Relaxed structures from a DFT study of the aqueous oxidation of the Si-H bond of SiH-H on an edge of a ten-atom cage cut from silicon and capped with H, as on a (100) face (a cluster model of silicon) by H2O2 with HF; 3 further explicit waters, its parts already together, one-step oxidation

They can include metastable forms and fragments. Learned potentials proposed many of the starting structures.

The reactants' complex (1 F, 25 H, 5 O and 10 Si atoms, singlet), relaxed in B3LYP-D4 in a continuum of water:
41
pbc="F F F"
Si 4.152 -0.601 1.131
Si 2.052 -0.335 2.151
Si 1.214 1.753 1.485
Si 0.864 1.765 -0.835
Si 2.968 1.496 -1.846
Si 3.908 -0.559 -1.204
Si 2.489 -2.31 -1.868
Si 0.384 -2.049 -0.856
Si 0.726 -2.144 1.463
Si -0.485 0.002 -1.591
H -1.902 0.171 -1.188
O -2.114 0.173 2.923
O -1.847 0.172 1.511
F -5.132 -0.297 -1.074
O -4.291 1.916 -1.477
O -3.517 -1.683 0.632
O -2.681 2.589 0.519
H 4.761 -1.894 1.549
H 5.069 0.493 1.558
H 2.218 -0.367 3.634
H 0.003 2.143 2.249
H 2.268 2.767 1.781
H 0.281 3.071 -1.26
H 3.877 2.605 -1.441
H 2.832 1.54 -3.329
H 5.242 -0.725 -1.852
H 2.344 -2.302 -3.351
H 3.088 -3.617 -1.476
H -0.514 -3.162 -1.283
H -0.551 -2.215 2.222
H 1.48 -3.396 1.761
H -0.445 0.003 -3.082
H -3.138 3.062 1.23
H -3.741 1.925 -2.277
H -4.758 0.651 -1.255
H -1.431 -0.43 3.271
H -3.684 2.191 -0.726
H -2.468 -0.539 1.167
H -3.045 -2.364 0.129
H -4.103 -1.24 -0.02
H -2.376 1.74 0.922

The products' complex (1 F, 25 H, 5 O and 10 Si atoms, singlet), relaxed in B3LYP-D4 in a continuum of water:
41
pbc="F F F"
Si 0.597 3.209 -3.224
Si 2.649 2.246 -2.61
Si 3.035 2.634 -0.327
Si 1.303 1.683 0.942
Si -0.735 2.663 0.313
Si -1.141 2.256 -1.964
Si -1.199 -0.049 -2.404
Si 0.83 -1.034 -1.753
Si 2.572 -0.067 -2.998
Si 1.221 -0.628 0.522
H -0.949 -4.199 0.158
O -0.023 -1.351 1.378
O -2.771 -0.838 1.308
F -2.105 -2.813 4.66
O -0.77 -4.008 1.091
O -2.963 -3.252 2.488
O -0.011 -1.215 4.009
H 0.349 2.983 -4.675
H 0.643 4.679 -2.99
H 3.75 2.85 -3.415
H 4.342 2.04 0.071
H 3.101 4.099 -0.069
H 1.552 1.921 2.395
H -1.846 2.119 1.14
H -0.676 4.134 0.541
H -2.44 2.872 -2.361
H -2.337 -0.685 -1.682
H -1.412 -0.267 -3.862
H 0.786 -2.505 -1.999
H 2.347 -0.329 -4.447
H 3.872 -0.688 -2.617
H 2.52 -1.242 0.925
H -0.001 -1.285 2.383
H -3.116 -0.801 0.403
H -0.204 -0.312 4.308
H -0.437 -3.081 1.104
H -2.501 -3.022 3.694
H -3.044 -2.359 2.054
H -2.221 -3.676 1.978
H -1.797 -0.922 1.205
H -0.769 -1.759 4.325
